compound	symmetry	system	theory	remark	result
tetragonal SrMgZrPt2	I-4m2	-	MACE-MPA-0 (machine-learned potential)	-	GH 23.73 GPa; Young's modulus (Voigt–Reuss–Hill average) 63.76 GPa; elastic stiffness constant C11 84.54 GPa; elastic stiffness constant C12 50.14 GPa; elastic stiffness constant C13 58.99 GPa; elastic stiffness constant C33 119.1 GPa
trigonal HfV2SiC4	P3m1	-	HSE12	-	density of states within about 0.2 eV of the Fermi energy 0.207 states/eV per atom
tetragonal Cu2ZnBr4	P-42m	P = 3 GPa	DFT-PBEsol	-	volume per atom 22.4 A^3/atom
monoclinic MgZnHg2S4	Cm	-	SevenNet-l3i5 (machine-learned potential)	-	GH 16.42 GPa; Young's modulus (Voigt–Reuss–Hill average) 44.56 GPa; Poisson's ratio (Voigt–Reuss–Hill average) 0.357; polycrystalline P-wave velocity 3.732 km s⁻¹; S-wave velocity of the polycrystalline material 1.760 km s⁻¹; Debye temperature ΘD from the average sound velocity 203.7 K
TiSnS4	P3m1	-3% biaxial strain in the (0001) plane	HISS	-	calculated minimum vertical band gap 1.682 eV
NbNi2Ga	P4/mmm	-	vdW-DF-cx	-	formation energy from the elements -0.31 eV per atom
monoclinic HgCd2STe2	C2	-	PET-OMat-S (machine-learned potential)	-	GH 14.68 GPa; Young's modulus (Voigt–Reuss–Hill average) 38.42 GPa; Poisson's ratio (Voigt–Reuss–Hill average) 0.309; polycrystalline P-wave velocity 2.804 km s⁻¹; S-wave velocity of the polycrystalline material 1.475 km s⁻¹; Debye temperature ΘD from the average sound velocity 159.4 K
Li2GeO3	P212121	-	SevenNet-0 (machine-learned potential)	-	bulk elastic modulus 65 GPa
15R-SiC	-	+1.6% uniaxial deformation along [11-20]	Tersoff (force field)	-	lowest optical-branch frequency at the BZ center (negative for an imaginary mode) 175.4 cm⁻¹
monoclinic InAl3N3P	Pm	-1.5% biaxial strain parallel to (001)	DFT-r2SCAN	-	maximum first-shell bond length around phosphorus 2.319 Å; ε⊥ (normal to the (001) plane) 1.079 %
orthorhombic SnSi9	Imm2	-	DFT-r2SCAN	-	density 2.892 g/cm³; mean nearest-neighbor separation 2.372 Å; a-axis length 3.918 Å; lattice parameter b 19.62 Å; c lattice constant 5.551 Å; avg. NN distance at the Sn site (4 neighbors) 2.555 Å
tetragonal Pt5InP	P4/mmm	-	DFT-PBEsol	-	density of states within about 0.2 eV of the Fermi energy 0.188 states/eV per atom
Zr2S3Te	P3m1	-	TM	-	density of states within about 0.2 eV of the Fermi energy 0.243 states/eV per atom
HfTiAl4	F-43m	-	SCAN	-	volume per atom 16.3 A^3/atom
orthorhombic In3GaN3Sb	Pmm2	-	DFT-r2SCAN	without LO-TO splitting	top zone-centre optical mode 590 cm⁻¹
cubic SrFeO3	-	+1.5% uniaxial deformation along [001]	r2SCAN+rVV10	-	volume per atom 11.2 A^3/atom